First-principles data

formula  symmetry  theory  remark  result
MgY2Ni4Ge3  P-4m2  PET-OMat-S (machine-learned potential)  -  elastic constant C44 44.91 GPa; Poisson's ratio (Hill average) 0.357; longitudinal speed of sound in a polycrystal 4.837 km/s; transverse speed of sound in a polycrystal 2.280 km/s; elastic Debye temperature 300.6 K
ZrFeRhIn  F-43m  MACE-MPA-0 (machine-learned potential)  without LO-TO splitting  highest zone-center phonon frequency 174 cm-1